{"formula": "clean NiAl(110)", "case": "surface Al atom (bonded to 6 Ni and 3 Al, and to F and S of the adsorbate; 0.1 Å above the adsorbate-free surface's top heavy atom) beside reacted SF4 (split into S (on Al and Ni), 2 × F (on Al and Ni) and 2 × F (on Al)), surface concentration Γ = 1.08 nm⁻²", "xc": "RPBE ΔSCF on r2SCAN+rVV10 geometries", "remark": "its lab check passed, but had no case like this; other products may be lower", "core-level Al 2p3/2 binding-energy shift (relative to the substrate's own line) [eV]": 0.85}
{"formula": "Re_Mo–H_ad defect pair in a free-standing trigonal-prismatic (2H) MoSe2 monolayer", "xc": "HSE06", "remark": "the same atoms are lower as another defect; such sites, shapes and spins missed their lab check", "net spin moment (charge +1) [μB]": 1, "distance from the Re atom to its nearest neighbour, Se (charge +1) [Å]": 2.47, "Bader charge of the Re atom (charge +1) [e]": 0.64, "distance from the H atom to its nearest neighbour, Se (charge +1) [Å]": 1.51, "height of the H atom above the sheet's outer atomic plane (charge +1) [Å]": 1.18, "Bader charge of the H atom (charge +1) [e]": -0.06}